First-principles data

optB88-vdW//r2SCAN+rVV10 gives the reaction [S]* + MoCl5 → Cl* + [S]MoCl4* at a full inhibitor layer of benzenethiol (bound by PhSH → C6H5* + S* + ½ H2; 2.0 per nm²) on bare tungsten(110) (1.48 nm² cell) (remark: not checked against measurements) a ΔE_rxn (separated reactants → adsorbed products) of -2.03 eV and an overall reaction energy, separated reactants to separated products of 0.96 eV.